[r²SCAN] In2SnTe3S2 in P1 (remark: doubtful): mean electronic relative permittivity = 6.922, long-wavelength refractive index (mean over directions) = 2.631
[HISS] CaCo2SiGa in I4mm, #107: lowest optical phonon at the zone centre (negative if imaginary) = 185.4 cm⁻¹
[PBEsol] SrBa5Se2Te4 in C2/m, #12: formation energy = -1.9 eV per atom
[LDA] Si3Ge3N8 in Cc (remark: doubtful): hole mass (harmonic mean over directions) = 1.516 m_e
[rev-vdW-DF2] Bi2ScO4F in C2/m, on the lattice of Bi2TlO4F: calculated smallest direct gap = 2.497 eV
[PBEsol] AuLa2LiO2Te2 in P-4m2, #115 (remark: doubtful): mean electronic relative permittivity = 8.829, long-wavelength refractive index (mean over directions) = 2.971
[r²SCAN] HfCoP in P-6m2: calculated band gap = 0.0 eV
[GW (G0W0@r²SCAN)] LiLaTe2 in P-3m1: calculated band gap = 1.9 eV
[PBEsol] Bi4Rh4Se3S in R3, #146: volume = 20 Å³ per atom
[rigid-ion Morse (force field)] Al4GeO8 in C2/m (remark: without LO-TO splitting): highest zone-center phonon = 953 cm⁻¹
[PBEsol] Al2MgSeS2Te in P1, #1: lowest optical phonon at the zone centre (negative if imaginary) = 74.19 cm⁻¹, mean electronic relative permittivity = 5.667, long-wavelength refractive index (mean over directions) = 2.381
[LC-ωPBE] Bi2Ag2RbK3 in Pm, #6 (remark: without LO-TO splitting): highest zone-center phonon = 183 cm⁻¹